Relaxed structures from a DFT study of interstitial H near the interface of orthorhombic Hf0.5Zr0.5O2(100) on amorphous SiO2

They can include metastable forms and reference structures, such as a clean host or a free molecule. Learned potentials proposed many of the starting structures, and made any amorphous part.

A periodic cell (HHf25O174Si37Zr25, charge -1), relaxed in r2SCAN:
262
Lattice="11.3069 0 0 0.0483 11.343 0 0 0 25.8547" pbc="T T T"
O 9.678 8.014 0.025
O 11.18 10.293 0.042
O 6.723 1.084 0.144
O 2.868 6.017 0.171
O 4.938 7.658 0.231
O 9.295 1.887 0.256
O 0.329 6.791 0.34
O 7.257 8.844 0.257
O 4.867 4.122 0.406
O 2.444 10.929 0.359
Zr 2.427 1.861 0.937
Zr 9.108 4.134 0.94
Hf 1.087 4.977 0.928
Hf 3.55 9.297 1.036
Zr 11.291 8.628 1.197
Zr 4.643 5.848 1.296
Zr 6.83 10.709 1.256
Hf 10.458 0.633 1.432
Hf 5.915 2.788 1.359
Hf 8.231 7.413 1.412
O 8.793 10.752 1.734
O 4.254 1.603 1.77
O 10.913 3.689 1.816
O 6.596 6.203 1.854
O 1.861 8.46 1.879
O 7.694 3.334 2.428
O 2.03 3.434 2.43
O 5.324 10.101 2.394
O 0.938 1.107 2.46
O 8.901 5.623 2.584
O 9.918 7.941 2.571
O 6.488 1.039 2.737
O 3.225 5.605 2.68
O 4.16 7.939 2.655
O 11.034 10.257 2.689
O 0.71 6.131 2.942
O 5.295 4.034 3.007
O 7.488 8.683 2.972
O 3.011 10.743 3.032
O 9.785 1.634 3.106
Zr 4.598 0.524 3.616
Zr 0.27 2.871 3.614
Zr 2.426 7.346 3.624
Zr 7.064 5.132 3.654
Zr 9.271 9.714 3.73
Hf 7.95 1.831 4.021
Hf 3.434 4.096 4.028
Hf 10.315 6.315 4.019
Hf 5.649 8.61 3.96
Hf 1.258 10.905 3.984
O 3.494 2.003 4.452
O 10.335 4.252 4.511
O 5.824 6.548 4.462
O 1.242 8.812 4.495
O 8.09 11.118 4.52
O 0.509 1.305 5.037
O 5.067 10.357 5.03
O 7.3 3.574 5.064
O 2.756 5.834 5.134
O 9.575 8.111 5.063
O 1.684 3.575 5.234
O 8.477 5.846 5.222
O 6.184 1.315 5.333
O 3.946 8.103 5.261
O 10.718 10.404 5.278
O 4.69 4.269 5.717
O 0.188 6.537 5.723
O 6.964 8.828 5.673
O 2.474 11.1 5.721
O 9.169 2.03 5.761
Zr 2.312 1.822 6.296
Zr 9.116 4.101 6.307
Zr 4.581 6.368 6.292
Zr 0.08 8.652 6.283
Zr 6.858 10.91 6.295
Hf 10.374 0.654 6.623
Hf 8.129 7.446 6.597
Hf 3.655 9.7 6.62
Hf 5.868 2.897 6.67
Hf 1.375 5.155 6.67
O 6.44 6.242 7.104
O 1.936 8.571 7.127
O 4.144 1.754 7.184
O 10.958 3.99 7.168
O 8.69 10.849 7.165
O 0.837 1.15 7.617
O 9.9 7.973 7.647
O 7.636 3.452 7.726
O 3.158 5.677 7.703
O 5.409 10.257 7.663
O 11.045 10.242 7.84
O 2.001 3.416 7.947
O 8.79 5.709 7.851
O 4.288 8.002 7.866
O 6.536 1.183 7.979
O 0.761 6.286 8.35
O 7.519 8.583 8.323
O 9.775 1.771 8.429
O 5.248 3.968 8.425
O 3.067 10.833 8.383
Zr 6.954 5.242 8.929
Zr 2.515 7.458 8.898
Zr 9.22 9.765 8.901
Zr 4.754 0.668 8.979
Zr 0.188 2.911 8.972
Hf 10.219 6.449 9.195
Hf 1.224 10.857 9.167
Hf 5.71 8.732 9.299
Hf 7.942 1.95 9.363
Hf 3.436 4.064 9.367
O 5.709 6.638 9.679
O 1.21 8.797 9.65
O 10.323 4.381 9.832
O 8.26 11.293 9.947
O 3.526 1.989 9.995
O 0.621 1.243 10.144
O 9.614 8.183 10.239
O 2.736 5.849 10.262
O 5.161 10.49 10.263
O 7.319 3.73 10.423
O 8.425 6.002 10.415
O 10.711 10.417 10.382
O 3.902 8.234 10.547
O 6.193 1.487 10.635
O 1.616 3.57 10.647
O 7.033 8.973 10.941
O 4.683 4.327 11.048
O 11.321 6.576 11.03
O 2.254 10.866 11.137
O 9.175 2.226 11.156
Zr 9.059 4.308 11.528
Zr 4.467 6.435 11.462
Zr 0.147 8.701 11.466
Zr 2.182 1.591 11.551
Hf 10.043 0.453 11.708
Zr 6.762 10.988 11.688
Hf 1.236 5.292 11.881
Hf 8.251 7.585 11.853
Hf 5.938 3.078 12.128
O 6.401 6.404 12.16
O 1.848 8.262 12.289
Hf 3.365 9.549 12.332
O 10.88 4.012 12.545
O 8.492 11.136 12.586
O 0.288 1.519 12.665
O 3.01 5.862 12.828
O 9.904 8.221 12.89
O 3.496 0.995 12.965
O 8.802 5.843 13.015
O 10.997 10.358 12.971
O 6.109 1.291 13.145
O 5.196 10.405 13.098
O 7.487 3.842 13.248
O 4.637 7.772 13.199
O 1.904 3.308 13.304
Si 0.283 2.907 13.49
O 7.304 8.321 13.531
O 4.553 3.438 13.554
Si 6.128 7.26 13.585
Si 4.819 0.52 13.794
O 0.823 5.884 13.794
Si 10.346 9.306 14.044
Si 7.862 5.18 14.198
O 2.704 9.9 14.179
Si 2.301 6.17 14.344
Si 3.199 3.543 14.394
O 6.52 6.048 14.627
O 0.318 8.732 14.827
O 11.008 2.73 14.929
O 2.985 4.942 15.145
O 9.205 9.611 15.139
O 2.556 7.495 15.204
Si 1.878 8.974 15.208
O 4.769 0.661 15.413
O 2.909 2.38 15.475
O 8.738 4.991 15.523
O 0.384 0.407 16.033
Si 11.117 1.908 16.345
Si 4.136 1.837 16.376
O 5.145 3.112 16.516
O 9.46 7.361 16.507
Si 9.214 8.955 16.648
Si 9.582 5.744 16.736
O 1.78 9.624 16.702
O 9.605 1.634 16.817
O 11.068 5.192 16.792
Si 0.537 10.573 17.158
O 0.636 2.782 17.367
O 7.554 2.973 17.418
O 7.79 9.202 17.432
O 10.463 9.714 17.38
Si 1.046 4.42 17.675
Si 6.102 3.545 17.751
O 3.698 1.39 17.873
Si 8.688 2.041 18.071
O 6.244 5.13 18.059
O 8.856 5.409 18.152
O 0.769 0.023 18.544
O 7.97 0.696 18.641
Si 7.494 5.722 18.943
Si 7.103 8.839 18.882
O 5.539 2.788 19.067
O 7.435 7.303 19.172
O 5.483 8.947 19.158
Si 4.253 1.856 19.345
O 9.458 2.672 19.326
H 10.162 3.349 19.288
O 0.284 4.428 19.282
O 1.173 6.909 19.722
O 7.768 9.804 19.994
Si 0.266 10.961 20.006
Si 8.428 11.277 20
O 4.726 0.534 20.131
O 0.621 9.412 20.137
O 10.002 11.116 20.14
Si 0.973 5.408 20.331
O 3.286 2.628 20.407
O 7.464 5.037 20.405
O 3.106 8.628 20.388
Si 1.553 8.21 20.591
Si 4.704 8.727 20.582
O 2.441 5.016 20.903
O 4.98 4.484 21.131
O 0.88 0.513 21.161
O 7.882 0.782 21.264
Si 3.497 3.931 21.383
O 5.239 7.405 21.353
Si 6.507 4.602 21.625
Si 4.653 0.119 21.698
O 0.076 5.545 21.694
O 5.04 9.895 21.662
O 1.115 7.931 22.137
O 7.053 3.192 22.172
O 3.205 0.361 22.317
Si 7.158 1.612 22.401
Si 1.652 0.668 22.547
O 5.687 0.972 22.602
O 6.478 5.701 22.831
Si 0.443 6.623 22.837
Si 5.474 6.974 22.894
O 3.387 3.687 23.003
O 1.404 2.147 23.16
O 4.082 6.67 23.653
O 10.405 6.832 23.711
O 1.195 10.941 23.674
O 8.055 1.443 23.752
O 6.19 8.167 23.758
O 1.594 6.177 23.881
Si 2.529 2.87 24.111
Si 2.813 6.932 24.656
O 3.325 1.753 24.956
O 2.651 8.466 25.155
Si 5.883 8.668 25.244
Si 7.913 1.925 25.258
Si 10.188 6.47 25.281
Si 1.129 11.12 25.258
O 1.881 3.599 25.473
O 10.68 4.812 25.515
O 7.43 3.426 25.643
O 5.209 10.1 25.609
O 0.592 1.247 25.789
O 8.64 5.92 25.822

A periodic cell (HHf25O174Si37Zr25, charge +1), relaxed in r2SCAN:
262
Lattice="11.3069 0 0 0.0483 11.343 0 0 0 25.8547" pbc="T T T"
O 9.695 7.985 0.005
O 11.195 10.266 0.029
O 2.89 6.006 0.142
O 6.738 1.068 0.161
O 4.955 7.645 0.217
O 9.316 1.888 0.293
O 0.364 6.785 0.302
O 7.275 8.842 0.255
O 4.88 4.114 0.4
O 2.453 10.919 0.374
Zr 2.422 1.839 0.964
Zr 9.123 4.125 0.958
Hf 1.108 4.984 0.966
Hf 3.564 9.302 1.063
Zr 11.302 8.603 1.192
Zr 4.649 5.839 1.298
Zr 6.84 10.694 1.281
Hf 10.472 0.609 1.441
Hf 5.912 2.78 1.366
Hf 8.235 7.397 1.401
O 8.806 10.741 1.742
O 4.256 1.592 1.777
O 10.929 3.691 1.832
O 6.602 6.195 1.857
O 1.874 8.44 1.873
O 7.692 3.319 2.435
O 5.32 10.08 2.402
O 0.944 1.087 2.462
O 2.033 3.403 2.451
O 3.19 5.579 2.647
O 8.902 5.609 2.586
O 9.916 7.926 2.56
O 6.487 1.02 2.749
O 4.172 7.906 2.655
O 11.046 10.233 2.687
O 0.701 6.13 2.929
O 5.288 4.037 3.002
O 7.489 8.679 2.965
O 3.016 10.719 3.027
O 9.793 1.619 3.112
Zr 4.601 0.507 3.625
Zr 0.265 2.853 3.626
Zr 2.431 7.33 3.622
Zr 7.066 5.116 3.655
Zr 9.277 9.698 3.725
Hf 7.954 1.814 4.026
Hf 3.431 4.08 4.021
Hf 10.311 6.303 4.02
Hf 5.657 8.59 3.963
Hf 1.263 10.883 3.987
O 3.5 1.988 4.459
O 10.336 4.242 4.519
O 5.825 6.53 4.469
O 1.247 8.793 4.496
O 8.098 11.101 4.528
O 0.514 1.282 5.039
O 5.072 10.337 5.034
O 7.299 3.558 5.068
O 2.76 5.814 5.123
O 9.577 8.092 5.061
O 1.684 3.556 5.241
O 8.474 5.832 5.225
O 6.187 1.297 5.343
O 3.947 8.084 5.263
O 10.72 10.384 5.277
O 4.689 4.252 5.722
O 0.192 6.521 5.721
O 6.968 8.81 5.677
O 2.483 11.082 5.721
O 9.173 2.017 5.765
Zr 2.315 1.802 6.295
Zr 9.113 4.085 6.307
Zr 4.581 6.346 6.287
Zr 0.083 8.632 6.276
Zr 6.86 10.89 6.295
Hf 10.373 0.634 6.617
Hf 8.129 7.428 6.596
Hf 3.659 9.68 6.617
Hf 5.864 2.881 6.671
Hf 1.371 5.135 6.665
O 6.436 6.232 7.115
O 1.936 8.556 7.132
O 4.146 1.739 7.194
O 10.957 3.975 7.173
O 8.688 10.836 7.179
O 0.831 1.132 7.613
O 7.63 3.436 7.736
O 3.152 5.658 7.705
O 9.897 7.959 7.651
O 5.41 10.237 7.669
O 11.047 10.219 7.834
O 8.787 5.693 7.853
O 4.289 7.982 7.874
O 6.537 1.161 7.996
O 2 3.394 7.953
O 7.519 8.567 8.337
O 9.769 1.754 8.437
O 5.243 3.957 8.437
O 0.758 6.268 8.353
O 3.07 10.818 8.384
Zr 6.946 5.228 8.922
Zr 2.513 7.438 8.887
Zr 9.225 9.747 8.893
Zr 4.751 0.644 8.975
Zr 0.18 2.891 8.963
Hf 10.214 6.434 9.186
Hf 1.222 10.836 9.151
Hf 5.707 8.714 9.298
Hf 7.935 1.938 9.363
Hf 3.427 4.049 9.359
O 5.698 6.616 9.701
O 1.217 8.776 9.657
O 10.306 4.367 9.831
O 3.53 1.976 10.002
O 8.292 11.287 9.99
O 0.63 1.219 10.132
O 9.61 8.167 10.248
O 2.732 5.834 10.277
O 5.165 10.47 10.271
O 7.3 3.716 10.438
O 8.412 5.994 10.418
O 10.719 10.39 10.372
O 1.598 3.557 10.648
O 3.895 8.216 10.564
O 6.192 1.467 10.656
O 11.315 6.559 11.028
O 7.027 8.959 10.96
O 4.659 4.303 11.076
O 2.267 10.843 11.138
O 9.17 2.223 11.162
Zr 2.184 1.56 11.526
Zr 9.049 4.296 11.503
Zr 4.464 6.414 11.466
Zr 0.149 8.679 11.45
Hf 10.002 0.426 11.674
Zr 6.756 10.972 11.698
Hf 8.248 7.578 11.847
Hf 1.241 5.285 11.862
Hf 5.911 3.056 12.125
O 6.399 6.392 12.183
O 1.838 8.233 12.313
Hf 3.364 9.515 12.315
O 10.867 4.015 12.534
O 0.265 1.492 12.645
O 8.485 11.122 12.617
O 3.014 5.816 12.863
O 9.903 8.201 12.901
O 3.475 1.007 12.99
O 8.794 5.829 13.024
O 11.005 10.349 12.958
O 5.172 10.397 13.108
O 6.097 1.28 13.169
O 4.623 7.764 13.205
O 1.898 3.29 13.283
O 7.452 3.824 13.27
Si 0.286 2.894 13.416
O 4.541 3.43 13.612
Si 6.116 7.271 13.589
O 7.305 8.315 13.554
Si 4.798 0.512 13.796
O 0.795 5.867 13.798
Si 10.355 9.303 14.021
Si 7.806 5.182 14.153
O 2.707 9.875 14.19
Si 2.276 6.132 14.342
Si 3.161 3.52 14.397
O 6.497 6.057 14.649
O 11.059 2.726 14.897
O 0.301 8.734 14.862
O 9.216 9.637 15.129
O 2.872 4.888 15.207
O 2.537 7.447 15.222
Si 1.884 8.934 15.191
O 4.754 0.669 15.43
O 2.836 2.355 15.496
O 8.688 5.012 15.521
O 0.398 0.292 15.969
Si 11.11 1.758 16.173
Si 4.084 1.824 16.369
O 5.043 3.155 16.519
O 9.561 1.567 16.624
O 9.428 7.401 16.56
Si 9.199 9.024 16.631
Si 9.411 5.814 16.716
O 1.804 9.546 16.719
O 10.847 5.097 17.02
Si 0.577 10.496 17.154
O 0.555 2.624 17.333
O 7.487 3.079 17.298
O 7.77 9.29 17.4
O 10.455 9.725 17.402
Si 6.009 3.595 17.723
Si 8.658 2.135 17.796
O 3.676 1.413 17.892
Si 11.228 3.902 18.033
O 6.114 5.18 18.088
O 8.682 5.459 18.173
O 0.832 0.021 18.493
O 9.687 3.292 18.596
H 9.136 4.201 18.615
O 8.116 0.984 18.735
Si 7.084 8.977 18.861
O 5.565 2.78 19.038
Si 7.303 5.843 18.99
O 7.373 7.416 19.144
O 5.486 9.084 19.192
O 0.697 4.371 19.319
Si 4.264 1.861 19.355
O 1.331 6.924 19.685
O 7.83 9.962 19.905
Si 8.485 0.059 20.023
O 0.599 9.391 20.045
Si 0.36 10.969 19.975
O 4.756 0.557 20.145
O 10.109 11.274 20.092
O 3.305 2.67 20.396
O 7.452 5.106 20.403
Si 1.208 5.472 20.384
O 3.121 8.75 20.453
Si 1.582 8.259 20.584
Si 4.73 8.817 20.632
O 2.664 5.103 20.922
O 1.028 0.458 21.134
O 5.1 4.354 21.21
O 8.005 0.868 21.3
O 5.262 7.459 21.34
Si 3.587 3.905 21.451
O 0.197 5.541 21.644
Si 4.72 0.186 21.732
Si 6.596 4.626 21.705
O 5.125 9.963 21.709
O 1.062 7.96 22.09
O 7.283 3.27 22.215
O 3.286 0.422 22.367
Si 7.263 1.679 22.452
Si 1.716 0.665 22.574
O 5.76 1.105 22.558
O 6.526 5.773 22.838
Si 0.461 6.634 22.834
Si 5.494 7.031 22.899
O 3.394 3.68 23.043
O 1.415 2.151 23.142
O 4.104 6.686 23.625
O 10.408 6.765 23.68
O 1.243 10.931 23.671
O 8.111 1.423 23.799
O 1.639 6.214 23.833
O 6.197 8.226 23.75
Si 2.519 2.858 24.148
Si 2.845 6.949 24.657
O 3.313 1.727 24.962
O 2.678 8.48 25.145
Si 7.936 1.912 25.306
Si 10.203 6.442 25.277
Si 5.893 8.68 25.258
Si 1.146 11.1 25.265
O 1.881 3.59 25.496
O 10.699 4.8 25.532
O 7.441 3.414 25.649
O 5.218 10.106 25.63
O 0.597 1.226 25.783
O 8.65 5.898 25.817

A periodic cell (HHf25O174Si37Zr25, net moment 1 μB), relaxed in r2SCAN:
262
Lattice="11.3069 0 0 0.0483 11.343 0 0 0 25.8547" pbc="T T T"
O 9.682 7.991 0
O 11.181 10.273 0.029
O 6.728 1.067 0.155
O 2.871 6.007 0.159
O 4.941 7.65 0.222
O 7.26 8.839 0.247
O 9.303 1.881 0.278
O 0.34 6.779 0.31
O 4.872 4.114 0.397
O 2.441 10.918 0.366
Zr 2.419 1.843 0.95
Zr 9.11 4.121 0.94
Hf 1.089 4.972 0.94
Hf 3.552 9.299 1.054
Zr 11.293 8.607 1.184
Zr 4.643 5.838 1.292
Zr 6.832 10.693 1.269
Hf 10.463 0.613 1.433
Hf 5.909 2.777 1.355
Hf 8.229 7.399 1.394
O 8.797 10.739 1.734
O 4.251 1.592 1.771
O 10.915 3.683 1.818
O 6.596 6.194 1.848
O 1.861 8.442 1.873
O 7.689 3.32 2.424
O 2.027 3.414 2.435
O 5.318 10.085 2.399
O 0.938 1.09 2.457
O 8.898 5.61 2.576
O 9.912 7.927 2.554
O 6.483 1.023 2.741
O 3.209 5.587 2.663
O 4.161 7.918 2.652
O 11.038 10.236 2.682
O 0.702 6.123 2.928
O 5.289 4.028 2.999
O 7.484 8.676 2.958
O 3.01 10.723 3.021
O 9.786 1.619 3.106
Zr 4.597 0.51 3.617
Zr 0.263 2.856 3.615
Zr 7.062 5.118 3.647
Zr 2.424 7.331 3.617
Zr 9.271 9.699 3.72
Hf 7.948 1.817 4.017
Hf 3.43 4.082 4.02
Hf 10.308 6.303 4.01
Hf 5.65 8.593 3.957
Hf 1.257 10.887 3.98
O 3.493 1.99 4.45
O 10.331 4.241 4.508
O 5.821 6.533 4.459
O 1.242 8.796 4.492
O 8.091 11.103 4.519
O 0.508 1.287 5.031
O 5.066 10.341 5.029
O 7.296 3.561 5.059
O 2.754 5.818 5.125
O 9.573 8.095 5.053
O 1.68 3.56 5.231
O 8.472 5.833 5.215
O 6.183 1.3 5.334
O 3.943 8.087 5.258
O 10.715 10.388 5.27
O 4.686 4.255 5.714
O 0.186 6.523 5.714
O 6.964 8.813 5.668
O 2.476 11.085 5.713
O 9.167 2.018 5.757
Zr 2.31 1.806 6.289
Zr 9.11 4.088 6.3
Zr 4.577 6.352 6.284
Zr 0.078 8.636 6.272
Zr 6.856 10.894 6.289
Hf 10.369 0.639 6.612
Hf 8.126 7.431 6.589
Hf 3.655 9.685 6.613
Hf 5.863 2.883 6.665
Hf 1.369 5.14 6.66
O 6.435 6.233 7.102
O 1.932 8.56 7.124
O 4.142 1.74 7.183
O 10.954 3.977 7.161
O 8.684 10.838 7.168
O 0.83 1.135 7.603
O 9.895 7.961 7.642
O 7.629 3.439 7.724
O 3.152 5.662 7.7
O 5.408 10.241 7.662
O 8.786 5.697 7.843
O 11.042 10.224 7.829
O 1.998 3.399 7.941
O 4.285 7.987 7.863
O 6.534 1.166 7.983
O 0.756 6.272 8.344
O 7.516 8.569 8.324
O 9.768 1.758 8.426
O 5.241 3.958 8.425
O 3.067 10.822 8.376
Zr 6.945 5.231 8.918
Zr 2.51 7.444 8.885
Zr 9.22 9.751 8.891
Zr 4.751 0.651 8.971
Zr 0.18 2.896 8.959
Hf 1.221 10.839 9.149
Hf 10.213 6.437 9.183
Hf 5.705 8.718 9.293
Hf 7.935 1.941 9.358
Hf 3.426 4.054 9.355
O 1.21 8.78 9.648
O 5.696 6.621 9.683
O 10.308 4.37 9.82
O 3.529 1.98 9.99
O 8.283 11.289 9.97
O 0.632 1.225 10.119
O 9.61 8.171 10.237
O 2.728 5.84 10.266
O 5.156 10.475 10.265
O 7.302 3.719 10.422
O 8.413 5.996 10.405
O 10.715 10.398 10.369
O 3.895 8.22 10.548
O 6.189 1.472 10.641
O 1.602 3.561 10.636
O 7.028 8.965 10.942
O 11.314 6.564 11.022
O 4.662 4.311 11.059
O 2.261 10.849 11.129
O 9.169 2.223 11.151
Zr 2.184 1.568 11.525
Zr 9.047 4.3 11.504
Zr 4.459 6.421 11.459
Zr 0.146 8.686 11.454
Hf 10.008 0.432 11.677
Zr 6.752 10.977 11.693
Hf 8.247 7.58 11.841
Hf 1.237 5.286 11.863
Hf 5.91 3.063 12.123
O 6.394 6.402 12.161
O 1.843 8.243 12.294
Hf 3.367 9.528 12.315
O 10.871 4.011 12.522
O 0.276 1.5 12.625
O 8.48 11.127 12.601
O 3.012 5.827 12.85
O 9.899 8.21 12.89
O 3.483 1.002 12.973
O 8.788 5.833 13.004
O 10.992 10.354 12.955
O 5.181 10.402 13.105
O 6.097 1.286 13.155
O 7.456 3.833 13.242
O 4.624 7.771 13.191
O 1.901 3.294 13.277
Si 0.286 2.892 13.423
O 7.301 8.32 13.533
O 4.54 3.438 13.592
Si 6.117 7.27 13.576
Si 4.804 0.518 13.797
O 0.799 5.873 13.787
Si 10.346 9.305 14.027
Si 7.82 5.179 14.157
O 2.711 9.883 14.178
Si 2.278 6.14 14.338
Si 3.167 3.524 14.397
O 6.498 6.055 14.625
O 0.313 8.735 14.827
O 11.046 2.707 14.882
O 9.211 9.622 15.136
O 2.888 4.9 15.191
O 2.544 7.46 15.205
Si 1.884 8.946 15.186
O 4.761 0.677 15.424
O 2.858 2.358 15.484
O 8.7 4.99 15.495
O 0.367 0.296 15.971
Si 11.072 1.772 16.199
Si 4.097 1.835 16.38
O 9.526 7.362 16.448
O 5.053 3.156 16.547
O 9.517 1.579 16.597
Si 9.221 8.952 16.629
Si 9.418 5.775 16.731
O 1.797 9.562 16.704
O 10.814 5.015 17.055
Si 0.555 10.502 17.147
O 0.555 2.631 17.318
O 7.498 3.072 17.322
O 7.794 9.149 17.425
O 10.459 9.69 17.397
Si 6.039 3.578 17.759
O 3.668 1.399 17.886
Si 8.703 2.166 17.858
Si 11.092 3.811 18.12
O 8.639 5.574 18.117
O 6.097 5.154 18.158
O 0.81 0 18.501
O 8.086 0.93 18.679
O 9.739 3.095 18.703
Si 7.084 8.913 18.895
Si 7.341 5.807 19.012
O 5.567 2.738 19.056
O 5.47 9.062 19.181
O 0.675 4.328 19.337
O 7.315 7.379 19.303
Si 4.253 1.844 19.353
O 1.289 6.904 19.686
O 7.805 9.947 19.907
Si 8.45 0.056 19.984
Si 0.32 10.953 19.975
O 4.708 0.527 20.145
O 0.564 9.376 20.066
O 10.073 11.249 20.113
O 3.297 2.659 20.397
O 7.48 5.055 20.429
Si 1.168 5.438 20.369
O 3.093 8.735 20.415
Si 1.558 8.239 20.571
Si 4.701 8.793 20.608
O 2.634 5.1 20.928
O 1.006 0.443 21.13
O 5.084 4.369 21.198
O 7.959 0.873 21.263
O 5.2 7.436 21.346
Si 3.574 3.908 21.43
Si 4.692 0.155 21.726
H 10.225 2.842 21.742
Si 6.586 4.613 21.698
O 0.182 5.529 21.656
O 5.085 9.931 21.703
O 1.079 7.944 22.096
O 7.214 3.251 22.271
O 3.264 0.398 22.381
Si 7.232 1.655 22.436
Si 1.695 0.651 22.56
O 5.738 1.057 22.564
O 6.504 5.764 22.839
Si 0.456 6.625 22.827
Si 5.468 7.013 22.891
O 3.388 3.673 23.029
O 1.406 2.135 23.144
O 4.09 6.67 23.649
O 10.402 6.778 23.678
O 6.173 8.213 23.745
O 1.216 10.925 23.669
O 8.092 1.388 23.785
O 1.615 6.202 23.855
Si 2.516 2.852 24.128
Si 2.826 6.94 24.661
O 3.312 1.731 24.961
O 2.658 8.472 25.152
Si 5.878 8.676 25.248
Si 7.925 1.902 25.282
Si 10.19 6.446 25.266
Si 1.132 11.103 25.257
O 1.873 3.587 25.48
O 10.684 4.796 25.514
O 7.434 3.406 25.635
O 5.206 10.103 25.625
O 0.589 1.23 25.781
O 8.639 5.901 25.809
